DFT results

Si(111), with one H on each top Si atom, etch step (*Si)2SiF2 + H2O(g) → (*Si)SiF2(OH) + *SiH (H2O breaking the Si-Si back bond; once the site has reacted with 1 HF), 1.15 nm² cell
functional: r²SCAN+rVV10
zero-point correction to the activation barrier (from the adsorbed state): -0.11 eV
zero-point correction to the transition-state energy (relative to the separated reactants): -0.05 eV
zero-point correction to the adsorption energy before reaction: 0.06 eV
zero-point correction to the reaction energy (from the separated reactants to the product): 0.01 eV